- CH3CH(ads) on TiSi(210) (Si-term., b < c < a): r2SCAN+rVV10//rev-vdW-DF2 (remark: the same calculation in rev-vdW-DF2 missed its lab check) formation energy ΔE_f with respect to gaseous CH4 and H2 1.18 eV